Relaxed structures from a DFT study of Mn substituting for Si at the coincidence interface of Si-terminated NiSi2(111) with O-terminated α-quartz SiO2(0001)

They can include metastable forms and reference structures, such as a clean host or a free molecule. Learned potentials proposed many of the starting structures, and made any amorphous part.

A slab (MnNi37O48Si93, net moment 3.3 μB), relaxed in r2SCAN with the first 33 atoms held:
179
Lattice="9.52 3.2978 0 -7.616 6.5957 0 0 0 39.83" pbc="T T F"
Si -4.753 6.442 14.971
Si -0.022 7.899 14.964
Si -1.244 3.285 15.147
Si 3.394 4.51 15.31
O 3.27 1.289 15.575
O 0.032 6.485 15.743
O -1.68 4.636 15.944
O 0.027 9.118 16.041
O -0.311 2.35 16.1
O 2.839 5.8 16.13
O -5.038 5.407 16.185
O 3.867 3.497 16.533
Si -0.934 5.776 16.896
Si 3.783 1.877 17.036
Si 0.15 2.378 17.685
Si 2.154 5.787 17.652
Si 0.15 8.963 17.681
Si -5.512 5.615 17.757
Si 5.957 5.669 17.897
Ni -1.815 7.686 18.267
Ni 2.075 1.288 18.502
Ni 4.016 4.518 18.508
Ni 0.282 4.607 18.478
Ni 7.779 4.514 18.612
Ni 2.062 7.893 18.561
Ni -3.65 4.499 18.675
Si 0.188 0.184 19.118
Si 5.871 3.309 19.104
Si 3.953 6.721 19.136
Si 2.116 3.443 19.202
Si -1.652 3.479 19.181
Si -3.659 6.703 19.183
Si 0.157 6.785 19.164
O 6.504 5 6.498
O -1.655 6.472 6.517
O 2.996 8.056 6.518
O 1.877 3.208 6.59
O 7.271 3.967 7.475
O 2.552 2.16 7.616
O 3.387 6.951 7.626
O -1.049 5.5 7.654
Si 6.283 5.099 8.096
Si -2.12 6.658 8.056
Si 2.555 8.282 8.058
Si 1.56 3.323 8.172
O -3.593 6.278 8.528
O 1.031 8.218 8.51
O 0.14 2.892 8.769
O 4.914 4.623 8.766
O -2.546 2.99 8.949
O -6.207 6.034 9.007
O -1.568 7.862 8.976
O 2.234 4.482 9.075
Si -4.749 6.306 9.648
Si -0.122 8.193 9.632
Si -1.13 3.174 9.725
Si 3.675 4.711 9.792
O -0.966 4.665 10.325
O 2.783 1.159 10.354
O 7.367 3.018 10.396
O 3.72 6.164 10.493
O -4.416 5.137 10.727
O 0.251 7.019 10.684
O -1.154 2.114 10.946
O 3.823 3.552 10.915
Si -0.328 5.694 11.401
Si 3.16 2.207 11.521
Si 4.386 7.22 11.52
Si 7.901 4.001 11.571
O 0.9 5.046 12.239
O 1.787 2.577 12.307
O 9.198 3.355 12.264
O -1.564 6.114 12.342
O 3.18 7.824 12.385
O 4.26 1.538 12.48
O 5.46 6.502 12.491
O 6.712 4.218 12.658
Si 1.132 3.757 13.206
Si 2.358 8.917 13.215
Si -2.457 7.062 13.274
Si 5.923 5.344 13.521
O -0.339 3.453 13.808
O 1.262 8.058 14.028
O -3.474 6.052 14.055
O -6.125 6.484 14.111
O -1.446 7.94 14.192
O 4.628 4.77 14.31
O 2.152 3.993 14.433
O -2.619 2.599 14.679
Si -1.746 7.787 20.62
Si 0.228 4.538 20.741
Si 4.002 4.474 20.738
Si 2.102 1.247 20.753
Si 7.812 4.532 20.817
Si 2.094 7.834 20.788
Si -3.568 4.55 20.857
Ni 5.905 3.384 21.528
Ni 4.016 6.692 21.524
Ni 0.196 0.144 21.585
Ni -1.665 3.429 21.602
Ni 2.108 3.434 21.618
Ni -3.621 6.74 21.598
Ni 0.174 6.743 21.559
Si 0.217 2.327 22.332
Si 4.003 2.323 22.311
Si -5.524 5.612 22.288
Si -1.701 5.64 22.305
Si 2.087 5.64 22.285
Si 5.926 5.606 22.275
Si 0.194 8.927 22.293
Si 5.895 3.42 23.848
Si 0.189 0.135 23.898
Si -1.683 3.431 23.898
Si 2.115 3.426 23.908
Si -3.614 6.708 23.887
Si 0.197 6.74 23.866
Si 4.006 6.713 23.852
Ni 4.013 2.3 24.646
Ni -5.527 5.594 24.628
Ni -1.692 5.629 24.631
Ni 2.098 5.65 24.631
Ni 5.912 5.625 24.608
Ni 0.177 8.939 24.63
Ni 0.215 2.331 24.676
Si 4.003 4.527 25.348
Si 2.106 1.179 25.423
Si -3.608 4.525 25.388
Si 0.224 4.548 25.427
Si 7.797 4.547 25.412
Si -1.698 7.812 25.426
Si 2.082 7.832 25.423
Si 3.999 2.248 26.97
Si 0.208 2.329 26.997
Si -1.646 5.639 26.962
Si 5.819 5.683 27.025
Si 0.16 8.957 26.967
Si -5.528 5.489 27.051
Si 2.2 5.699 27.052
Ni 4.007 4.402 27.59
Ni 2.087 1.153 27.713
Ni -3.505 4.591 27.651
Ni 0.248 4.552 27.722
Ni 7.797 4.569 27.697
Ni -1.69 7.799 27.745
Ni 1.98 7.892 27.704
Si 2.116 3.386 28.438
Si 5.898 3.424 28.444
Si 0.168 0.132 28.53
Si -1.677 3.459 28.485
Si -3.606 6.717 28.532
Si 0.21 6.726 28.588
Ni 3.994 6.718 28.627
Si -3.79 4.425 29.93
Si 3.952 4.71 29.856
Si 7.829 4.493 30.025
Si 2.094 1.215 30.067
Si 0.198 4.549 30.094
Si -1.7 7.796 30.124
Si 2.224 7.763 30.052
Ni -1.724 3.431 30.744
Ni 2.112 3.449 30.664
Ni 5.863 3.421 30.674
Ni 0.202 0.141 30.829
Ni -3.632 6.645 30.82
Ni 0.252 6.758 30.896
Ni 3.945 6.692 31.186
Si 5.969 5.568 31.49
Si 3.884 2.185 31.613
Si -1.622 5.67 31.587
Si 0.169 8.984 31.628
Si -5.58 5.674 31.652
Si 0.178 2.309 31.763
Si 1.963 5.508 31.898
Ni 4.088 4.33 32.16
Mn -3.506 4.579 32.541
Si 1.983 3.41 33.117
Si 6.354 3.789 33.125
Si -1.905 2.742 33.195
Si 4.399 6.262 33.454

A slab (MnNi37O48Si93, net moment 3.7 μB), relaxed in r2SCAN with the first 33 atoms held:
179
Lattice="9.52 3.2978 0 -7.616 6.5957 0 0 0 39.83" pbc="T T F"
Si -4.753 6.442 14.971
Si -0.022 7.899 14.964
Si -1.244 3.285 15.147
Si 3.394 4.51 15.31
O 3.27 1.289 15.575
O 0.032 6.485 15.743
O -1.68 4.636 15.944
O 0.027 9.118 16.041
O -0.311 2.35 16.1
O 2.839 5.8 16.13
O -5.038 5.407 16.185
O 3.867 3.497 16.533
Si -0.934 5.776 16.896
Si 3.783 1.877 17.036
Si 0.15 2.378 17.685
Si 2.154 5.787 17.652
Si 0.15 8.963 17.681
Si -5.512 5.615 17.757
Si 5.957 5.669 17.897
Ni -1.815 7.686 18.267
Ni 2.075 1.288 18.502
Ni 4.016 4.518 18.508
Ni 0.282 4.607 18.478
Ni 7.779 4.514 18.612
Ni 2.062 7.893 18.561
Ni -3.65 4.499 18.675
Si 0.188 0.184 19.118
Si 5.871 3.309 19.104
Si 3.953 6.721 19.136
Si 2.116 3.443 19.202
Si -1.652 3.479 19.181
Si -3.659 6.703 19.183
Si 0.157 6.785 19.164
O 6.503 5.008 6.499
O -1.657 6.463 6.52
O 3.001 8.058 6.522
O 1.877 3.204 6.593
O 7.268 3.97 7.473
O 2.552 2.156 7.621
O 3.387 6.952 7.632
O -1.05 5.496 7.66
Si 6.282 5.101 8.097
Si -2.122 6.655 8.058
Si 2.555 8.284 8.06
Si 1.559 3.319 8.175
O -3.594 6.275 8.533
O 1.029 8.223 8.507
O 0.14 2.888 8.771
O 4.912 4.625 8.766
O -2.546 2.988 8.955
O -6.209 6.035 9.012
O -1.57 7.862 8.973
O 2.232 4.48 9.076
Si -0.124 8.193 9.628
Si -1.129 3.17 9.729
Si -4.75 6.305 9.653
Si 3.674 4.712 9.792
O -0.964 4.659 10.331
O 2.784 1.158 10.359
O 7.363 3.016 10.396
O 3.716 6.164 10.494
O -4.419 5.136 10.732
O 0.253 7.016 10.677
O -1.153 2.108 10.949
O 3.825 3.552 10.914
Si -0.33 5.697 11.401
Si 3.157 2.21 11.524
Si 4.389 7.214 11.523
Si 7.905 3.994 11.572
O 0.896 5.056 12.248
O 1.781 2.585 12.301
O 9.207 3.341 12.252
O -1.571 6.126 12.332
O 3.191 7.812 12.402
O 4.252 1.545 12.492
O 5.469 6.489 12.481
O 6.722 4.208 12.668
Si 1.13 3.763 13.207
Si 2.363 8.912 13.216
Si -2.46 7.066 13.275
Si 5.928 5.337 13.522
O -0.34 3.454 13.808
O 1.261 8.059 14.028
O -3.474 6.052 14.055
O -6.125 6.487 14.112
O -1.446 7.939 14.193
O 4.629 4.769 14.309
O 2.152 3.993 14.433
O -2.619 2.599 14.68
Si -1.747 7.786 20.622
Si 0.229 4.537 20.74
Si 4.002 4.474 20.738
Si 2.104 1.245 20.753
Si 7.814 4.531 20.818
Si 2.096 7.834 20.787
Si -3.568 4.545 20.857
Ni 5.903 3.386 21.529
Ni 4.015 6.69 21.526
Ni 0.2 0.143 21.586
Ni -1.664 3.428 21.603
Ni 2.109 3.434 21.617
Ni -3.621 6.733 21.598
Ni 0.176 6.741 21.554
Si 0.218 2.327 22.331
Si 4.002 2.318 22.304
Si -5.524 5.609 22.297
Si -1.698 5.64 22.307
Si 2.086 5.64 22.289
Si 5.926 5.609 22.277
Si 0.195 8.926 22.287
Si 5.89 3.422 23.847
Si 0.192 0.133 23.899
Si -1.679 3.436 23.901
Si 2.113 3.426 23.906
Si -3.614 6.697 23.89
Si 0.202 6.741 23.862
Si 4.007 6.713 23.857
Ni 4.005 2.288 24.634
Ni -5.527 5.586 24.645
Ni -1.681 5.633 24.634
Ni 5.918 5.636 24.613
Ni 2.099 5.652 24.634
Ni 0.174 8.94 24.614
Ni 0.216 2.333 24.673
Si 4.008 4.52 25.324
Si 2.098 1.174 25.426
Si -3.596 4.534 25.412
Si 0.231 4.544 25.436
Si 7.799 4.544 25.402
Si -1.699 7.817 25.422
Si 2.072 7.834 25.439
Si 3.985 2.22 26.959
Si 0.206 2.323 26.997
Si -1.623 5.644 26.969
Si 5.808 5.706 27.033
Si 0.148 8.96 26.951
Si -5.526 5.464 27.073
Si 2.214 5.702 27.058
Ni 4.018 4.367 27.548
Ni 2.066 1.139 27.717
Ni 0.267 4.536 27.734
Ni -3.47 4.619 27.687
Ni 7.791 4.562 27.679
Ni -1.696 7.808 27.737
Ni 1.944 7.902 27.73
Si 2.142 3.371 28.44
Ni 4.004 6.691 28.443
Si -1.665 3.444 28.491
Si 5.896 3.421 28.46
Si 0.167 0.133 28.565
Si -3.611 6.74 28.56
Si 0.176 6.715 28.599
Si 3.985 4.715 29.787
Si -3.7 4.486 29.994
Si 7.81 4.475 29.982
Si 2.101 1.209 30.093
Si 0.221 4.534 30.103
Si -1.741 7.836 30.126
Si 2.158 7.777 30.064
Ni -1.648 3.35 30.747
Ni 2.206 3.448 30.662
Ni 5.861 3.495 30.694
Ni 0.181 0.118 30.87
Ni -3.631 6.724 30.858
Ni 0.152 6.709 30.907
Ni 3.962 6.732 30.949
Si -1.792 5.528 31.64
Si 5.944 5.697 31.57
Si 0.141 8.898 31.633
Si 0.394 2.382 31.666
Si -5.5 5.603 31.669
Si 1.969 5.567 31.755
Si 3.995 2.203 32.055
Ni 4.024 4.566 32.091
Mn 7.987 4.599 32.692
Si 5.879 3.334 33.111
Si 2.095 3.451 33.124
Si -2.278 3.671 33.2
Si 4.617 6.902 33.237

A slab (MnNi37O48Si93, net moment 3.9 μB), relaxed in r2SCAN with the first 33 atoms held:
179
Lattice="9.52 3.2978 0 -7.616 6.5957 0 0 0 39.83" pbc="T T F"
Si -4.753 6.442 14.971
Si -0.022 7.899 14.964
Si -1.244 3.285 15.147
Si 3.394 4.51 15.31
O 3.27 1.289 15.575
O 0.032 6.485 15.743
O -1.68 4.636 15.944
O 0.027 9.118 16.041
O -0.311 2.35 16.1
O 2.839 5.8 16.13
O -5.038 5.407 16.185
O 3.867 3.497 16.533
Si -0.934 5.776 16.896
Si 3.783 1.877 17.036
Si 0.15 2.378 17.685
Si 2.154 5.787 17.652
Si 0.15 8.963 17.681
Si -5.512 5.615 17.757
Si 5.957 5.669 17.897
Ni -1.815 7.686 18.267
Ni 2.075 1.288 18.502
Ni 4.016 4.518 18.508
Ni 0.282 4.607 18.478
Ni 7.779 4.514 18.612
Ni 2.062 7.893 18.561
Ni -3.65 4.499 18.675
Si 0.188 0.184 19.118
Si 5.871 3.309 19.104
Si 3.953 6.721 19.136
Si 2.116 3.443 19.202
Si -1.652 3.479 19.181
Si -3.659 6.703 19.183
Si 0.157 6.785 19.164
O 6.501 5.011 6.5
O -1.661 6.457 6.521
O 2.999 8.062 6.522
O 1.874 3.201 6.595
O 7.265 3.97 7.472
O 2.55 2.155 7.622
O 3.383 6.953 7.629
O -1.053 5.492 7.662
Si 6.279 5.1 8.099
Si -2.125 6.651 8.059
Si 2.553 8.284 8.061
Si 1.556 3.317 8.176
O -3.597 6.272 8.535
O 1.026 8.224 8.505
O 0.137 2.885 8.773
O 4.907 4.624 8.764
O -2.549 2.985 8.96
O -6.211 6.033 9.015
O -1.573 7.86 8.972
O 2.228 4.479 9.077
Si -0.127 8.191 9.627
Si -1.131 3.167 9.733
Si -4.752 6.302 9.656
Si 3.67 4.711 9.791
O -0.965 4.656 10.333
O 2.784 1.156 10.36
O 7.359 3.014 10.397
O 3.713 6.163 10.493
O -4.421 5.134 10.735
O 0.252 7.014 10.674
O 3.823 3.551 10.914
O -1.153 2.104 10.952
Si -0.331 5.696 11.4
Si 3.156 2.209 11.524
Si 4.391 7.208 11.524
Si 7.907 3.988 11.573
O 9.213 3.332 12.243
O 0.896 5.056 12.247
O 1.78 2.584 12.301
O -1.571 6.127 12.331
O 3.197 7.803 12.413
O 4.252 1.546 12.492
O 5.474 6.479 12.475
O 6.73 4.201 12.675
Si 1.129 3.762 13.207
Si 2.365 8.908 13.216
Si -2.46 7.066 13.275
Si 5.93 5.332 13.522
O -0.34 3.454 13.808
O 1.261 8.06 14.027
O -3.474 6.052 14.055
O -6.125 6.487 14.111
O -1.446 7.939 14.193
O 4.63 4.768 14.309
O 2.152 3.993 14.433
O -2.62 2.599 14.681
Si -1.745 7.786 20.622
Si 0.231 4.537 20.741
Si 4.005 4.473 20.738
Si 2.106 1.244 20.752
Si 7.817 4.529 20.818
Si 2.1 7.833 20.788
Si -3.564 4.545 20.856
Ni 5.907 3.385 21.531
Ni 4.022 6.689 21.527
Ni 0.204 0.141 21.587
Ni -1.661 3.426 21.602
Ni 2.111 3.433 21.616
Ni -3.62 6.732 21.597
Ni 0.178 6.744 21.555
Si 0.221 2.324 22.33
Si 4.006 2.317 22.304
Si -5.521 5.608 22.299
Si -1.696 5.639 22.302
Si 2.091 5.64 22.283
Si 5.931 5.607 22.28
Si 0.199 8.928 22.293
Si 5.898 3.422 23.85
Si 0.197 0.133 23.901
Si -1.675 3.432 23.899
Si 2.119 3.423 23.903
Si -3.61 6.697 23.888
Si 0.208 6.746 23.863
Si 4.016 6.713 23.857
Ni 4.013 2.287 24.632
Ni -5.523 5.588 24.65
Ni -1.676 5.631 24.626
Ni 5.924 5.633 24.619
Ni 2.106 5.652 24.623
Ni 0.182 8.945 24.628
Ni 0.218 2.33 24.672
Si 4.011 4.519 25.324
Si 2.104 1.177 25.424
Si -3.59 4.532 25.407
Si 0.238 4.544 25.419
Si 7.804 4.549 25.424
Si -1.692 7.814 25.418
Si 2.079 7.83 25.44
Si 4 2.221 26.955
Si 0.207 2.316 26.995
Si -1.618 5.635 26.956
Si 2.223 5.703 27.045
Si 5.815 5.701 27.042
Si 0.161 8.968 26.966
Si -5.522 5.468 27.079
Ni 4.016 4.369 27.549
Ni 2.072 1.148 27.714
Ni 0.28 4.532 27.71
Ni -3.467 4.615 27.677
Ni 7.798 4.57 27.717
Ni -1.681 7.795 27.729
Ni 1.955 7.893 27.734
Si 5.901 3.421 28.449
Si 2.151 3.373 28.453
Si -1.66 3.451 28.495
Si -3.607 6.739 28.537
Ni 4.007 6.689 28.472
Si 0.169 0.131 28.555
Si 0.189 6.711 28.597
Si 4.003 4.706 29.801
Si -3.684 4.482 29.986
Si 0.259 4.524 30.028
Si 2.091 1.215 30.078
Si 7.833 4.481 30.067
Si 2.217 7.736 30.063
Si -1.719 7.832 30.105
Ni 2.202 3.446 30.691
Ni 5.846 3.482 30.671
Ni -1.627 3.394 30.76
Ni -3.655 6.753 30.825
Ni 0.189 0.075 30.853
Ni 0.174 6.69 30.907
Ni 4.055 6.719 30.986
Si 0.309 2.25 31.615
Si -1.873 5.615 31.606
Si 6.059 5.613 31.641
Si 0.115 8.941 31.631
Si -5.496 5.616 31.669
Si 2.064 5.599 31.724
Si 4.036 2.177 32.049
Ni 4.085 4.567 32.131
Mn 0.014 4.469 32.726
Si 5.944 3.241 33.096
Si 2.195 3.394 33.138
Si -2.298 3.744 33.207
Si 4.643 6.923 33.251

A slab (Ni37O48Si94), relaxed in r2SCAN with the first 33 atoms held:
179
Lattice="9.52 3.2978 0 -7.616 6.5957 0 0 0 39.83" pbc="T T F"
Si -4.753 6.442 14.971
Si -0.022 7.899 14.964
Si -1.244 3.285 15.147
Si 3.394 4.51 15.31
O 3.27 1.289 15.575
O 0.032 6.485 15.743
O -1.68 4.636 15.944
O 0.027 9.118 16.041
O -0.311 2.35 16.1
O 2.839 5.8 16.13
O -5.038 5.407 16.185
O 3.867 3.497 16.533
Si -0.934 5.776 16.896
Si 3.783 1.877 17.036
Si 0.15 2.378 17.685
Si 2.154 5.787 17.652
Si 0.15 8.963 17.681
Si -5.512 5.615 17.757
Si 5.957 5.669 17.897
Ni -1.815 7.686 18.267
Ni 2.075 1.288 18.502
Ni 4.016 4.518 18.508
Ni 0.282 4.607 18.478
Ni 7.779 4.514 18.612
Ni 2.062 7.893 18.561
Ni -3.65 4.499 18.675
Si 0.188 0.184 19.118
Si 5.871 3.309 19.104
Si 3.953 6.721 19.136
Si 2.116 3.443 19.202
Si -1.652 3.479 19.181
Si -3.659 6.703 19.183
Si 0.157 6.785 19.164
O 6.503 5.007 6.498
O -1.656 6.469 6.518
O 3.001 8.059 6.52
O 1.878 3.208 6.592
O 7.27 3.972 7.473
O 2.552 2.16 7.619
O 3.387 6.953 7.629
O -1.05 5.5 7.657
Si 6.282 5.103 8.096
Si -2.121 6.659 8.056
Si 2.556 8.284 8.059
Si 1.56 3.323 8.174
O -3.594 6.28 8.53
O 1.03 8.223 8.507
O 0.14 2.893 8.77
O 4.914 4.625 8.766
O -2.546 2.992 8.951
O -6.208 6.035 9.011
O -1.569 7.864 8.974
O 2.234 4.483 9.076
Si -0.123 8.194 9.629
Si -1.129 3.175 9.727
Si -4.749 6.306 9.651
Si 3.675 4.712 9.792
O -0.964 4.664 10.329
O 2.783 1.158 10.358
O 7.367 3.018 10.397
O 3.72 6.163 10.495
O -4.414 5.137 10.728
O 0.254 7.019 10.679
O -1.154 2.113 10.947
O 3.825 3.551 10.914
Si -0.329 5.699 11.401
Si 3.158 2.21 11.523
Si 4.387 7.22 11.521
Si 7.901 4.001 11.572
O 0.897 5.054 12.245
O 1.782 2.584 12.302
O 9.198 3.355 12.265
O -1.568 6.125 12.335
O 3.181 7.825 12.386
O 4.254 1.545 12.49
O 5.461 6.502 12.492
O 6.712 4.217 12.659
Si 1.13 3.762 13.206
Si 2.359 8.917 13.215
Si -2.459 7.066 13.275
Si 5.924 5.343 13.522
O -0.34 3.455 13.808
O 1.262 8.059 14.027
O -3.474 6.053 14.055
O -6.125 6.485 14.112
O -1.446 7.94 14.193
O 4.628 4.77 14.31
O 2.151 3.993 14.433
O -2.619 2.598 14.68
Si -1.744 7.786 20.62
Si 0.227 4.538 20.742
Si 4.003 4.472 20.738
Si 2.105 1.242 20.752
Si 7.816 4.526 20.818
Si 2.099 7.831 20.788
Si -3.567 4.542 20.856
Ni 5.905 3.383 21.53
Ni 4.018 6.687 21.531
Ni 0.203 0.138 21.588
Ni -1.663 3.422 21.601
Ni 2.107 3.433 21.611
Ni -3.618 6.732 21.593
Ni 0.177 6.744 21.559
Si 0.22 2.322 22.331
Si 4.002 2.317 22.3
Si -5.518 5.607 22.295
Si -1.697 5.635 22.3
Si 2.088 5.637 22.287
Si 5.929 5.604 22.282
Si 0.197 8.928 22.293
Si 5.893 3.419 23.849
Si 0.199 0.129 23.901
Si -1.679 3.424 23.898
Si 2.11 3.423 23.901
Si -3.606 6.698 23.883
Si 0.203 6.747 23.866
Si 4.008 6.709 23.861
Ni 4.002 2.292 24.626
Ni -5.511 5.589 24.643
Ni -1.677 5.623 24.623
Ni 2.094 5.646 24.631
Ni 5.917 5.626 24.621
Ni 0.18 8.95 24.631
Ni 0.218 2.323 24.673
Si 4.003 4.517 25.333
Si 2.103 1.173 25.432
Si -3.587 4.525 25.41
Si 0.23 4.532 25.435
Si 7.802 4.553 25.435
Si -1.702 7.813 25.395
Si 2.086 7.833 25.413
Si 3.983 2.225 26.95
Si 0.21 2.308 26.999
Si -1.629 5.623 26.951
Si 2.202 5.692 27.049
Si 5.811 5.686 27.04
Si 0.16 8.97 26.966
Si -5.511 5.467 27.071
Ni 3.997 4.369 27.565
Ni 2.079 1.14 27.732
Ni 0.257 4.511 27.735
Ni -3.467 4.59 27.686
Ni 7.803 4.579 27.736
Ni -1.699 7.799 27.693
Ni 1.972 7.897 27.689
Si 5.898 3.42 28.414
Si 2.135 3.363 28.474
Si -3.594 6.711 28.534
Si 0.196 6.712 28.528
Ni 3.991 6.693 28.502
Si 0.169 0.12 28.554
Si -1.677 3.44 28.565
Si 3.966 4.658 29.82
Si -3.693 4.443 29.996
Si 2.256 7.718 30.01
Si -1.711 7.824 30.048
Si 2.124 1.164 30.091
Si 0.205 4.52 30.07
Si 7.837 4.472 30.095
Ni 5.85 3.448 30.62
Ni 2.122 3.383 30.736
Ni -7.402 6.635 30.844
Ni -3.607 6.679 30.821
Ni 0.199 6.746 30.801
Ni -1.683 3.372 30.891
Ni 4.061 6.644 30.996
Si 0.309 2.206 31.605
Si 0.127 8.925 31.63
Si 4.142 2.2 31.707
Si -5.493 5.559 31.664
Si -1.694 5.629 31.655
Si 1.972 5.6 31.681
Si 6.008 5.465 31.776
Ni 3.954 4.461 32.13
Si 5.972 3.284 33.074
Si -0.472 3.9 33.117
Si 1.931 3.571 33.177
Si -2.73 3.969 33.179
Si 4.335 6.88 33.29

A slab (MnNi37O48Si93, net moment 4.1 μB), relaxed in r2SCAN with the first 33 atoms held:
179
Lattice="9.52 3.2978 0 -7.616 6.5957 0 0 0 39.83" pbc="T T F"
Si -4.753 6.442 14.971
Si -0.022 7.899 14.964
Si -1.244 3.285 15.147
Si 3.394 4.51 15.31
O 3.27 1.289 15.575
O 0.032 6.485 15.743
O -1.68 4.636 15.944
O 0.027 9.118 16.041
O -0.311 2.35 16.1
O 2.839 5.8 16.13
O -5.038 5.407 16.185
O 3.867 3.497 16.533
Si -0.934 5.776 16.896
Si 3.783 1.877 17.036
Si 0.15 2.378 17.685
Si 2.154 5.787 17.652
Si 0.15 8.963 17.681
Si -5.512 5.615 17.757
Si 5.957 5.669 17.897
Ni -1.815 7.686 18.267
Ni 2.075 1.288 18.502
Ni 4.016 4.518 18.508
Ni 0.282 4.607 18.478
Ni 7.779 4.514 18.612
Ni 2.062 7.893 18.561
Ni -3.65 4.499 18.675
Si 0.188 0.184 19.118
Si 5.871 3.309 19.104
Si 3.953 6.721 19.136
Si 2.116 3.443 19.202
Si -1.652 3.479 19.181
Si -3.659 6.703 19.183
Si 0.157 6.785 19.164
O 6.5 5.018 6.503
O -1.658 6.456 6.524
O 3.002 8.062 6.525
O 1.87 3.207 6.596
O 7.264 3.975 7.472
O 2.548 2.159 7.622
O 3.384 6.953 7.633
O -1.05 5.492 7.666
Si 6.278 5.104 8.101
Si -2.123 6.651 8.062
Si 2.555 8.285 8.063
Si 1.554 3.32 8.179
O -3.595 6.271 8.538
O 1.027 8.227 8.508
O 0.137 2.885 8.777
O 4.907 4.626 8.767
O -2.549 2.986 8.964
O -6.209 6.034 9.018
O -1.571 7.86 8.974
O 2.228 4.48 9.081
Si -0.125 8.193 9.629
Si -1.131 3.168 9.736
Si -4.75 6.303 9.658
Si 3.67 4.713 9.795
O -0.965 4.658 10.336
O 2.786 1.158 10.361
O 7.36 3.016 10.399
O 3.713 6.166 10.495
O -4.42 5.136 10.739
O 0.254 7.016 10.676
O 3.823 3.554 10.918
O -1.153 2.107 10.956
Si -0.33 5.699 11.402
Si 3.157 2.211 11.526
Si 4.392 7.21 11.527
Si 7.908 3.989 11.575
O 9.214 3.332 12.244
O 1.779 2.586 12.301
O 0.896 5.058 12.251
O -1.57 6.129 12.332
O 3.2 7.803 12.418
O 4.251 1.548 12.496
O 5.477 6.479 12.476
O 6.731 4.2 12.678
Si 1.129 3.763 13.208
Si 2.366 8.909 13.217
Si -2.461 7.067 13.277
Si 5.931 5.332 13.524
O -0.341 3.454 13.807
O 1.26 8.06 14.027
O -3.475 6.051 14.054
O -6.126 6.489 14.113
O -1.447 7.94 14.196
O 4.629 4.767 14.309
O 2.151 3.992 14.434
O -2.62 2.599 14.683
Si -1.745 7.785 20.621
Si 0.223 4.539 20.742
Si 4 4.473 20.739
Si 2.105 1.246 20.752
Si 7.815 4.529 20.818
Si 2.095 7.833 20.788
Si -3.572 4.545 20.857
Ni 5.905 3.382 21.525
Ni 4.012 6.688 21.531
Ni 0.205 0.144 21.584
Ni -1.67 3.425 21.6
Ni 2.103 3.436 21.611
Ni -3.621 6.734 21.597
Ni 0.174 6.743 21.563
Si 0.214 2.327 22.329
Si 3.999 2.322 22.295
Si -5.522 5.608 22.296
Si -1.701 5.635 22.305
Si 2.084 5.637 22.294
Si 5.923 5.603 22.278
Si 0.199 8.93 22.287
Si 5.895 3.418 23.846
Si 0.202 0.135 23.898
Si -1.691 3.427 23.899
Si 2.104 3.427 23.902
Si -3.612 6.7 23.889
Si 0.198 6.742 23.873
Si 4 6.707 23.864
Ni 4.003 2.301 24.614
Ni -5.516 5.586 24.644
Ni -1.689 5.621 24.629
Ni 2.09 5.641 24.643
Ni 5.907 5.62 24.613
Ni 0.19 8.951 24.614
Ni 0.207 2.334 24.669
Si 2.102 1.183 25.407
Si -3.595 4.516 25.416
Si 3.999 4.516 25.351
Si 7.794 4.55 25.424
Si -1.697 7.819 25.387
Si 2.081 7.829 25.424
Si 0.219 4.54 25.453
Si 3.992 2.235 26.946
Si 0.194 2.326 26.996
Si -1.643 5.629 26.972
Si 5.809 5.669 27.044
Si 0.164 8.966 26.959
Si -5.511 5.467 27.079
Si 2.186 5.686 27.073
Ni 4.003 4.378 27.585
Ni 2.077 1.146 27.684
Ni -3.484 4.568 27.686
Ni 7.786 4.575 27.71
Ni -1.684 7.813 27.651
Ni 1.972 7.881 27.697
Ni 0.241 4.533 27.757
Si 2.119 3.365 28.446
Si 0.159 0.123 28.509
Si 5.899 3.397 28.5
Si -3.574 6.732 28.523
Si -1.675 3.45 28.56
Si 0.175 6.734 28.621
Ni 3.989 6.698 28.573
Si 3.941 4.669 29.846
Si 2.069 1.172 30.033
Si -3.809 4.421 29.993
Si 7.824 4.503 30.047
Si 2.22 7.739 30.024
Si 0.194 4.532 30.14
Mn -1.721 7.816 30.151
Ni 2.102 3.392 30.671
Ni 5.845 3.578 30.735
Ni 0.193 0.08 30.785
Ni -3.747 6.612 30.783
Ni -1.711 3.395 30.877
Ni 0.316 6.696 30.936
Ni 3.891 6.602 31.08
Si 3.929 2.2 31.533
Si -1.73 5.687 31.524
Si 0.141 8.97 31.569
Si 0.31 2.212 31.725
Si -5.574 5.587 31.667
Si 5.926 5.695 31.689
Si 1.949 5.431 31.907
Ni 4.069 4.386 32.218
Si 2.131 3.29 33.13
Si 6.349 3.654 33.144
Si -2.653 4.269 33.139
Si -1.571 2.262 33.19
Si 4.425 7.095 33.326
